We ran RPBE on diffusion of the interstitial H along the (112)[1-10] symmetric tilt grain boundary in θ-CuAl2 (remark: not checked against measurements) and found that its migration barrier (along [1-10]) is 0.66 eV, its migration barrier (along [11-1]) is 0.60 eV, its migration barrier in the easiest direction minus the bulk's is 0.48 eV and its migration barrier in the easiest direction minus the bulk's, plus the segregation energy is 0.43 eV.

When vacancy-assisted Sb migration in Ta₂AlC [No. 194] (Al-site substitutional–vacancy pair, vacancy also on the Al site) is calculated with RPBE on r²SCAN geometries (remark: not checked against measurements; activation energies built on it missed their lab check), the migration barrier (within the (001) plane) is 0.70 eV and the top of the highest hop in which the guest moves (above the lowest guest-vacancy pair) is 0.51 eV.

We ran optB86b-vdW on r²SCAN geometries on vacancy-assisted Mo migration in TaN [No. 189] (Ta-site substitutional–vacancy pair, vacancy also on the Ta site) (remark: not checked against measurements; activation energies built on it missed their lab check) and found that its migration barrier (within the (001) plane) is 4.29 eV, its upper bound on the migration barrier (in all three dimensions) is 5.25 eV and its top of the highest hop in which the guest moves (above the lowest guest-vacancy pair) is 3.74 eV.

We ran r2SCAN on migration of the He interstitial in c-BN (path: the lowest for long-range travel, charge 0) (remark: not checked against measurements) and found that its migration barrier is 2.39 eV, its migration volume (positive if pressure raises the barrier) is 1.6 Å³, its slope of the migration barrier with tensile biaxial strain in the (001) plane is -60 meV/%, its slope of the migration barrier with tensile strain under uniaxial stress along [110] (minimum over orientations) is -101 meV/% and its slope of the migration barrier with tensile strain under uniaxial stress along [110] (maximum over orientations) is 41 meV/%.

We ran r2SCAN on migration of the Re interstitial in Ti₂AlN [No. 194] (remark: not checked against measurements) and found that its migration barrier (within the (001) plane) is 0.65 eV and its solution energy at the highest saddle (against bulk Re) is 3.31 eV.

When Sb migration by the interstitial mechanism in TiTaN2 [I41/amd] (an ordered alloy) is calculated with optB86b-vdW on r²SCAN geometries (remark: not checked against measurements), the migration barrier (along [100]) is 2.27 eV, the migration barrier (in all three dimensions) is 2.28 eV, the solution energy at the highest saddle (against bulk Sb) is 14.78 eV, the energy of the true interstitial above the lowest form, where it takes a host atom's site is 1.59 eV and the migration barrier as a true interstitial, never resting on a host atom's site is 1.55 eV.

When migration of the Nb interstitial in NiSi₂ [No. 225] is calculated with PBEsol on r²SCAN geometries (remark: not checked against measurements; a lower path may be missing), the migration barrier (in all three dimensions) is 5.30 eV and the solution energy at the highest saddle (against bulk Nb) is 5.22 eV.

We ran optB86b-vdW on r²SCAN geometries on vacancy-assisted Pt migration in Ni₂Al₃ [No. 164] (Ni-site substitutional–vacancy pair, vacancy also on the Ni site) (remark: not checked against measurements; activation energies built on it missed their lab check) and found that its migration barrier (within the (001) plane) is 2.56 eV, its upper bound on the migration barrier (in all three dimensions) is 2.82 eV and its top of the highest hop in which the guest moves (above the lowest guest-vacancy pair) is 2.56 eV.

We ran optB86b-vdW on r²SCAN geometries on Mg migration by the vacancy mechanism in MoP [P-6m2] (on Mo's site, paired with a vacancy of Mo) (remark: not checked against measurements; a structure wasn't relaxed in its final electronic state; a saddle isn't fully relaxed; activation energies built on it missed their lab check) and found that its migration barrier (within the (001) plane) is 3.92 eV, its upper bound on the migration barrier (in all three dimensions) is 5.49 eV and its top of the highest hop in which the guest moves (above the lowest guest-vacancy pair) is 0.98 eV.

When migration of the Sn interstitial in IrSi [No. 62] (lattice constants ordered as b < a < c) is calculated with PBEsol on r²SCAN geometries (remark: not checked against measurements), the migration barrier (along [010]) is 2.18 eV, the migration barrier (in all three dimensions) is 2.58 eV and the solution energy at the highest saddle (against bulk Sn) is 5.18 eV.

When migration of the Zn interstitial in Ta₄N₃ [No. 139] (ordered-vacancy NaCl-type structure) is calculated with r2SCAN (remark: not checked against measurements; the ideal crystal is unstable in this method; a lower path may be missing), the migration barrier (within the (001) plane) is 3.93 eV, the upper bound on the migration barrier (in all three dimensions) is 4.61 eV and the solution energy at the highest saddle (against bulk Zn) is 8.35 eV.

We ran r2SCAN on diffusion of the interstitial F along the (112)[1-10] symmetric tilt grain boundary in C11b WSi2 (remark: not checked against measurements) and found that its migration barrier (along [1-10]) is 1.54 eV, its migration barrier (along [11-1]) is 1.60 eV, its migration barrier in the easiest direction minus the bulk's is 1.22 eV and its migration barrier in the easiest direction minus the bulk's, plus the segregation energy is -2.02 eV.

We ran PBEsol on r²SCAN geometries on vacancy-assisted Re migration in RuAl [No. 221] (initial configuration Re on Ru site plus V(Ru), ground-state pair has Re shifted to the Al site) (remark: not checked against measurements; an upper bound; activation energies built on it missed their lab check) and found that its migration barrier (in all three dimensions) is 2.38 eV and its top of the highest hop in which the guest moves (above the lowest guest-vacancy pair) is 2.18 eV.

We ran optB86b-vdW on r²SCAN geometries on Na migration by the interstitial mechanism in HfC [Fm-3m] (remark: not checked against measurements) and found that its migration barrier (in all three dimensions) is 1.18 eV and its solution energy at the highest saddle (against bulk Na) is 9.96 eV.

We ran PBEsol on r²SCAN geometries on migration of the Nb interstitial in TiAlN₂ [No. 141] (alloy with an ordered atomic arrangement) (remark: not checked against measurements; a lower path may be missing) and found that its migration barrier (in all three dimensions) is 3.23 eV and its solution energy at the highest saddle (against bulk Nb) is 11.59 eV.

When migration of the Rh interstitial in Ti₂AlC [No. 194] is calculated with r2SCAN (remark: not checked against measurements), the migration barrier (within the (001) plane) is 0.50 eV, the upper bound on the migration barrier (in all three dimensions) is 8.08 eV and the solution energy at the highest saddle (against bulk Rh) is 0.24 eV.

We ran PBEsol on Ga migration by the interstitial mechanism in ZrSiO4 [I41/amd] (path: the lowest for long-range travel along one line, charge +3) (remark: not checked against measurements) and found that its migration barrier is 0.27 eV, its migration volume (positive if pressure raises the barrier) is 1.6 Å³, its slope of the migration barrier with tensile biaxial strain in the (001) plane is -53 meV/% and its slope of the migration barrier with tensile strain under uniaxial stress along [100] is -25 meV/%.

We ran r2SCAN on diffusion of the pair of substitutional Cu and a vacancy on Ni sites along the Σ9 (221)[1-10] symmetric tilt grain boundary in CsCl-type NiAl (remark: not checked against measurements; a lower path may exist) and found that its migration barrier (along [1-10]) is 2.19 eV.

When migration of the Ti interstitial in Mo₂C [No. 60] (axes a < c < b) is calculated with RPBE on r²SCAN geometries (remark: not checked against measurements), the migration barrier (along [001]) is 0.92 eV, the migration barrier (in all three dimensions) is 1.08 eV and the solution energy at the highest saddle (against bulk Ti) is 5.16 eV.

When migration of the Ag interstitial in RuSi [No. 221] is calculated with r2SCAN (remark: not checked against measurements; sensitive to the numerical settings), the migration barrier (in all three dimensions) is 1.68 eV and the solution energy at the highest saddle (against bulk Ag) is 9.95 eV.

When diffusion of the pair of substitutional S and a vacancy on Ru sites along the coincidence interface of RuAl(110) with Si-terminated 3C-SiC(111) (coincidence-site match of 13:20 surface cells, θ = 16.1°, SiC strain 0.8%, -1.3%) is calculated with r2SCAN (remark: this method missed its lab check; an idealized interface), the migration barrier (along [001]) is 3.80 eV and the migration barrier (along [1-10]) is 3.80 eV.

We ran RPBE on diffusion of the pair of substitutional Co and a vacancy on Ni sites in bulk MnP-type NiSi (remark: not checked against measurements) and found that its migration barrier is 2.45 eV.

When diffusion of the pair of substitutional S and a vacancy on Al sites along the coincidence interface of Al3Sc(111) with Ru(0001) (surface cell ratio 3:13, misorientation 16.1°, Ru strain ε1 = 2.7%, ε2 = 2.7%) is calculated with PBEsol (remark: the same calculation in r2SCAN missed its lab check; an idealized interface), the migration barrier (along [10-1]) is 1.62 eV, the migration barrier (along [-12-1]) is 1.62 eV, the migration barrier in the easiest direction minus the bulk's is 0.27 eV and the migration barrier in the easiest direction minus the bulk's, plus the segregation energy is -0.54 eV.

When vacancy-assisted Bi migration in Nb₄N₃ [No. 139] (Nb-site substitutional–vacancy pair, vacancy also on the Nb site) is calculated with r2SCAN (remark: not checked against measurements; activation energies built on it missed their lab check), the migration barrier (within the (001) plane) is 5.22 eV, the upper bound on the migration barrier (in all three dimensions) is 5.43 eV and the top of the highest hop in which the guest moves (above the lowest guest-vacancy pair) is 4.33 eV.